Calculated properties

With AM05, we obtain for an Y substitutional on Ti in rutile TiO<sub>2</sub> (1 out of 8) (remark: doubtful: it includes the strain energy of another functional's geometry) an energy of substitution of 1.35 eV.

Calculations on the (110) facet of Zr<sub>8</sub>C<sub>3</sub>N<sub>2</sub> (C2/m) (thickness t = 16.7 Å) with DFT (PBEsol) yield a surface energy γ of 2.26 J m⁻².

With DFT (r2SCAN), we obtain for Hf<sub>2</sub>NbZr<sub>3</sub>GeSi<sub>2</sub> (Amm2) a ρ of 8.221 g/cm3, a ⟨d<sub>NN</sub>⟩ of 2.749 Å, an a-axis lattice constant of 3.719 Å, a unit-cell edge length b of 12.70 Å, a c-axis lattice parameter of 7.290 Å and a mean interatomic distance between hafnium and its 11 nearest neighbouring atoms of 3.051 Å.

Calculations on Nb substituting for Hf in Hf4Ru7Ge6 (Im-3m) (1 in 8) with TASK yield a near-Fermi-level density of states (DOS, window half-width ≈ 0.4 eV) of 0.461 states/eV per atom.

With DFT (PBEsol), we obtain for the (110) surface of CrIr5 (P4/mmm) (3.8 Å film) a near-Fermi-level density of states (DOS, window half-width ≈ 0.2 eV) of 1.826 states/eV per atom.

Calculations on a (110) film of Au2AgZn (about 10 Å thick, with In for the outermost Ag) with DFT (r2SCAN) (remark: doubtful) yield a near-Fermi-level density of states (DOS, window half-width ≈ 0.2 eV) of 0.297 states/eV per atom.

With DFT (r2SCAN), we obtain for the (100) surface of BaCu2GaS4 (I-42m) (6.3 Å film) a near-Fermi-level density of states (DOS, window half-width ≈ 0.2 eV) of 0.778 states/eV per atom.

Calculations on a nanosheet of Ta<sub>2</sub>Se (P4/nmm) (1L) with r2SCAN+D3(BJ) yield a near-Fermi-level density of states (DOS, window half-width ≈ 0.2 eV) of 0.678 states/eV per atom.

Calculations on Cd<sub>8</sub>Se<sub>3</sub>STe<sub>4</sub> (Pm) with MACE-MPA-0 (machine-learned potential) yield a compression modulus of 37 GPa.

With DFT (r2SCAN), we obtain for Zr<sub>3</sub>Sc<sub>3</sub>Sn<sub>2</sub> (Fmmm) a compression modulus of 86 GPa.

With r2SCAN+rVV10, we obtain for a neutral Ca vacancy in CaYRh<sub>2</sub> (P4/mmm) (32-atom supercell, elemental reference states) an energy of formation of 3.32 eV.

Calculations on the (010) facet of Mg<sub>2</sub>ZnO<sub>3</sub> (Cmmm) (thickness t = 6.4 Å) with N12-SX yield a calculated band gap of 2.89 eV.